Simulation summary

[DFT (PBEsol)] Nb4ZnC2As [P-6m2], +1.5% biaxial strain in the (0001) plane, other dimensions held: N(E) within ~0.2 eV of EF = 0.353 states/eV per atom, strain-induced change in total energy = 7.672 meV/atom, mean in-plane normal stress in the tension-positive convention = 6.212 GPa
[PBEsol+SOC] Gd2C [R-3m], -3% uniaxial strain along [0001], other dimensions held: N(E) within ~0.2 eV of EF = 0.639 states/eV per atom, highest spin moment of any atom = 6.950 Bohr magnetons, highest atom-resolved orbital moment mL in absolute value = 0.006 Bohr magnetons
[DFT (PBEsol)] YMgAl4 [F-43m], on the lattice of CaMgAl4: N(E) within ~0.2 eV of EF = 0.707 states/eV per atom
[DFT (PBEsol)] TiPtGe2 [Pmc21], -1.5% uniaxial strain along [010]: N(E) within ~0.2 eV of EF = 0.563 states/eV per atom, strain-induced change in total energy = 1.357 meV/atom, uniaxial stress (tension positive) = -1.736 GPa
[WC] Ta3In2 [R-3m], at 2 GPa: N(E) within ~0.2 eV of EF = 0.621 states/eV per atom
[optB88-vdW] orthorhombic copper germanate [Pmma, no. 51] (remark: doubtful: the run may have ended in a false, metastable or unconverged electronic or spin state): N(E) within ~0.2 eV of EF = 0.537 states/eV per atom, highest spin moment of any atom = 0.000 Bohr magnetons
[DFT (PBEsol)] Nb2CuSb3 [P-4m2, no. 115]: N(E) within ~0.2 eV of EF = 0.582 states/eV per atom, polycrystalline shear modulus in the Voigt-Reuss-Hill approximation = 82.44 GPa, Hill-averaged Young's modulus = 205.5 GPa, elastic tensor component C11 = 207.4 GPa, elastic tensor component C12 = 106.8 GPa, elastic tensor component C13 = 85.13 GPa
[r²SCAN+rVV10] Al2Ni3PdZr2 [P3m1, no. 156] (remark: doubtful: the average over energy may be far from the value at the Fermi level itself, and can even change the other way): N(E) within ~0.2 eV of EF = 0.632 states/eV per atom
[TPSS] TaZr3C2N2 [R-3m, no. 166], +2% isotropic strain within the (0001) plane: N(E) within ~0.2 eV of EF = 0.306 states/eV per atom
[DFT (PBEsol)] NiSiP2 [P-4m2, no. 115]: N(E) within ~0.2 eV of EF = 0.393 states/eV per atom, ⟨vF⟩ = 5.186 10⁵ m/s, polycrystalline shear modulus in the Voigt-Reuss-Hill approximation = 43.58 GPa, Hill-averaged Young's modulus = 116.4 GPa, elastic tensor component C11 = 172.2 GPa, elastic tensor component C12 = 60.25 GPa
[v2-sregTM] PtTaS4 [P2/m, no. 10], pressurized to 0.5 GPa: N(E) within ~0.2 eV of EF = 0.545 states/eV per atom
[r²SCAN+SOC] BaSrMg2In6 [C222], -3% biaxial strain in the (001) plane: N(E) within ~0.2 eV of EF = 0.297 states/eV per atom
[rev-vdW-DF2] SnTi2Se6 [P-31m, no. 162], in the Hf2SnSe6 lattice: N(E) within ~0.2 eV of EF = 0.500 states/eV per atom, polycrystalline shear modulus in the Voigt-Reuss-Hill approximation = 4.89 GPa, Hill-averaged Young's modulus = 13.29 GPa, elastic tensor component C11 = 42.28 GPa, elastic tensor component C12 = 32.31 GPa, elastic tensor component C13 = 12.35 GPa
[DFT (PBEsol)] Ag2CoSiTe4 [I-42m], +2.4% biaxial strain in the (001) plane, other dimensions held: N(E) within ~0.2 eV of EF = 0.684 states/eV per atom, DOS spin polarization near EF = -32.12 %, highest spin moment of any atom = 1.632 Bohr magnetons, strain-induced change in total energy = 9.407 meV/atom, mean in-plane normal stress in the tension-positive convention = 2.180 GPa
[r²SCAN-L] PdSe2 [Pnnm]: N(E) within ~0.2 eV of EF = 0.570 states/eV per atom
[DFT (PBEsol)] Pd2MnSb [Fm-3m, no. 225], in the MnNi2Sb lattice: N(E) within ~0.2 eV of EF = 0.430 states/eV per atom, ⟨vF⟩ = 5.844 10⁵ m/s, DOS spin polarization near EF = -17.61 %, highest spin moment of any atom = 3.479 Bohr magnetons
[HSE06 hybrid DFT] MnFePtNi5 [Amm2], +2% uniaxial strain along [100]: N(E) within ~0.2 eV of EF = 0.147 states/eV per atom, DOS spin polarization near EF = 27.10 %, highest spin moment of any atom = 3.935 Bohr magnetons
[DFT (PBEsol)] Sn2AgNi3Sb [Cm, no. 8], +3% isotropic strain within the (100) plane: N(E) within ~0.2 eV of EF = 0.474 states/eV per atom, strain-induced change in total energy = 13.44 meV/atom, mean in-plane normal stress in the tension-positive convention = 4.016 GPa
[MS-B86bl] Al6ScMg [P4/mmm, no. 123]: N(E) within ~0.2 eV of EF = 0.399 states/eV per atom
[BLYP] Sn2Y [P6/mmm, no. 191]: N(E) within ~0.2 eV of EF = 0.709 states/eV per atom, ⟨vF⟩ = 5.723 10⁵ m/s
[HSE06 hybrid DFT] AlAu [P213, no. 198]: N(E) within ~0.2 eV of EF = 0.163 states/eV per atom
[optB88-vdW] SrAg2Si2 [I4/mmm], +1% biaxial strain in the (001) plane: N(E) within ~0.2 eV of EF = 0.309 states/eV per atom, strain-induced change in total energy = 1.287 meV/atom, mean in-plane normal stress in the tension-positive convention = 1.019 GPa
[DFT (PBEsol)] MnAu2Ag6 [P-1], -1% uniaxial strain along [100]: N(E) within ~0.2 eV of EF = 0.354 states/eV per atom, DOS spin polarization near EF = -19.67 %, highest spin moment of any atom = 4.076 Bohr magnetons, strain-induced change in total energy = 0.374 meV/atom, uniaxial stress (tension positive) = -0.638 GPa
[r2SCAN meta-GGA] WLuF6 [Fm-3m, no. 225]: N(E) within ~0.2 eV of EF = 1.743 states/eV per atom, elastic tensor component C11 = 250.4 GPa, elastic tensor component C12 = 22.46 GPa, elastic tensor component C44 = -1.80 GPa
[WC] GaIn3N2Sb2 [Pm], -1.2% uniaxial strain along [001] (remark: doubtful: the average over energy may be far from the value at the Fermi level itself, and can even change the other way): N(E) within ~0.2 eV of EF = 0.274 states/eV per atom
[DFT (PBEsol)] ZnFeHf2 [P4/mmm, no. 123]: N(E) within ~0.2 eV of EF = 0.617 states/eV per atom, ⟨vF⟩ = 3.185 10⁵ m/s, DOS spin polarization near EF = 23.25 %, polycrystalline shear modulus in the Voigt-Reuss-Hill approximation = 55.13 GPa, Hill-averaged Young's modulus = 146.7 GPa, elastic tensor component C11 = 221.0 GPa
[MS2] PbTi4Sb [P-6m2, no. 187]: N(E) within ~0.2 eV of EF = 1.123 states/eV per atom
[AM05] Al3Ni2 [I4/mmm, no. 139], uniaxial strain ε = -2.4% along [100]: N(E) within ~0.2 eV of EF = 0.263 states/eV per atom
[HSE06 hybrid DFT] SnZn2PbS4 [Pmmm, no. 47], in the PbCd2SnS4 lattice: N(E) within ~0.2 eV of EF = 0.140 states/eV per atom
[TPSS] tin carbide (SnC) [R-3m, no. 166], in the GeC lattice: N(E) within ~0.2 eV of EF = 0.141 states/eV per atom
[r²SCAN-L] Al2Ga2Lu [I4/mmm, no. 139], +1% isotropic strain within the (001) plane: N(E) within ~0.2 eV of EF = 0.421 states/eV per atom, mean in-plane normal stress in the tension-positive convention = 1.282 GPa
[DFT (PBEsol)] Al8Cd [I4/mmm, no. 139] (remark: doubtful): N(E) within ~0.2 eV of EF = 0.336 states/eV per atom